tetragonal H6PNO4: theory against experiment

Lattice constant c. Experiment gives 7.539 Å (biphosphammite), 7.53 Å (H2_2 (KH2PO4 type)) and 7.546 Å. Calculations give 7.614 Å with r²SCAN.

Formation energy. Measurements give -346.75 kcal/mol, or -1.253 eV/atom (formation enthalpy, 298 K), -1446 kJ/mol, or -1.249 eV/atom (formation enthalpy, tetragonal, 298 K), -1445.1 kJ/mol, or -1.2481 eV/atom (formation enthalpy, single crystal, 298.15 K, relative to white phosphorus) and -345.94 kcal/mol, or -1.2501 eV/atom (formation enthalpy, 298 K). Calculations give -1.291 eV/atom with r2SCAN+rVV10 and -1.261 eV/atom with r²SCAN.

Density. Measurements give 1.803 g/cm³ (tetragonal, point group -42m, single crystal, 293 K). Calculations give 1.84 g/cm³ with r²SCAN and 1.89 g/cm³ with r2SCAN+rVV10.

Lattice constant a. Measurements give 7.51 Å (tetragonal, point group -42m, single crystal) and 7.5 Å (I (tetragonal), 298 K). Calculations give 7.343 Å with r²SCAN.

Band gap. In the lab it is 6.8 eV (optical gap, approximate one-photon absorption edge). Calculations give 7.42 eV with HSE, 6.21 eV with r2SCAN+rVV10 and 6.22 eV with r²SCAN.